Calculated properties

formula  space group  functional  result
MnNi2Zn  Fm-3m, #225  DFT (r2SCAN)  nearest neighbours (Mn–Ni) 2.49 Å; nearest neighbours (Ni–Zn) 2.49 Å
Tl3UBr2Cl6  C2/m  r2SCAN+rVV10  nearest neighbours (U–Cl) 2.52 Å; nearest neighbours (Tl–Br) 3.17 Å
Ca2Zn2Al3  C2/m, #12  DFT (r2SCAN)  nearest neighbours (Zn–Al) 2.64 Å; nearest neighbours (Al–Al) 2.67 Å; nearest neighbours (Ca–Al) 3.10 Å
Pd6In2P  P-62m, #189  DFT (r2SCAN)  nearest neighbours (Pd–P) 2.39 Å; nearest neighbours (Pd–In) 2.73 Å
Tl2SnAs2Se6  P-3, #147  r2SCAN+rVV10  nearest neighbours (As–Se) 2.40 Å; nearest neighbours (Sn–Se) 2.71 Å; nearest neighbours (Tl–Se) 3.25 Å
Ca2NiRhSb2  Ibam, #72  DFT (r2SCAN)  nearest neighbours (Ni–Sb) 2.60 Å; nearest neighbours (Rh–Sb) 2.70 Å; nearest neighbours (Ca–Rh) 3.04 Å
Rh2Zn6Ga  C2/m, #12  DFT (r2SCAN)  nearest neighbours (Rh–Ga) 2.50 Å; nearest neighbours (Zn–Zn) 2.53 Å
AgBiP2O7  P21/c  DFT (r2SCAN)  nearest neighbours (P–O) 1.51 Å; nearest neighbours (Bi–O) 2.23 Å; nearest neighbours (Ag–O) 2.33 Å
Ti2Ru5AlB2  P4/mbm, #127  DFT (r2SCAN)  nearest neighbours (Ru–B) 2.15 Å; nearest neighbours (Ru–Al) 2.54 Å; nearest neighbours (Ti–B) 2.58 Å
LiAgRhF6  P-31c, #163  DFT (r2SCAN)  nearest neighbours (Rh–F) 1.94 Å; nearest neighbours (Li–F) 2.02 Å; nearest neighbours (Ag–F) 2.31 Å
K3Na2InBr6  C2/m  r2SCAN+rVV10  nearest neighbours (Na–Br) 2.98 Å; nearest neighbours (K–Br) 3.15 Å; nearest neighbours (In–Br) 3.22 Å
CrNi4  I4/m, #87  DFT (r2SCAN)  nearest neighbours (Ni–Ni) 2.47 Å; nearest neighbours (Cr–Ni) 2.48 Å
U2Cm3O10  Cm, #8  r2SCAN+U  nearest neighbours (U–O) 2.15 Å; nearest neighbours (Cm–O) 2.37 Å
Zr2V2Co15  R-3m  DFT (r2SCAN)  nearest neighbours (V–V) 2.29 Å; nearest neighbours (Co–Co) 2.35 Å; nearest neighbours (Zr–Co) 2.84 Å
Sc13Zr3  Amm2, #38  DFT (r2SCAN)  nearest neighbours (Sc–Zr) 3.17 Å; nearest neighbours (Sc–Sc) 3.19 Å
La2CoRh3As4  P-4m2, #115  DFT (r2SCAN)  nearest neighbours (Rh–As) 2.45 Å; nearest neighbours (Co–As) 2.50 Å; nearest neighbours (La–As) 3.25 Å
Na2CeCu2S4  C2/m, #12  DFT (r2SCAN)  nearest neighbours (Cu–S) 2.30 Å; nearest neighbours (Ce–S) 2.73 Å; nearest neighbours (Na–S) 2.90 Å
Bi2FeTiO6  Pm  r2SCAN+U  nearest neighbours (Ti–O) 1.76 Å; nearest neighbours (Fe–O) 1.90 Å; nearest neighbours (Bi–O) 2.17 Å
ZnGa4Al5  Pmmm, #47  DFT (r2SCAN)  nearest neighbours (Zn–Al) 2.77 Å; nearest neighbours (Al–Al) 2.84 Å; nearest neighbours (Ga–Ga) 2.84 Å
La3Ag2In  P-3m1  DFT (r2SCAN)  nearest neighbours (La–Ag) 3.25 Å; nearest neighbours (La–In) 3.36 Å
Rb3AcV2O8  P-3m1, #164  DFT (r2SCAN)  nearest neighbours (V–O) 1.65 Å; nearest neighbours (Ac–O) 2.47 Å; nearest neighbours (Rb–O) 2.69 Å
NbVRh2  P4/mmm, #123  DFT (r2SCAN)  nearest neighbours (Nb–Rh) 2.73 Å; nearest neighbours (V–Rh) 2.73 Å
RhIn3  Pnma, #62  DFT (r2SCAN)  nearest neighbours (Rh–In) 2.73 Å
Li4FeSbPo2O12  P1, #1  DFT (r2SCAN)  nearest neighbours (Fe–O) 1.92 Å; nearest neighbours (Li–O) 1.93 Å; nearest neighbours (Sb–O) 1.95 Å; nearest neighbours (Po–O) 1.99 Å